First-principles data

Al3N2P (space group P3m1) by PBEsol (remark: doubtful) => total EPC strength λ 0.377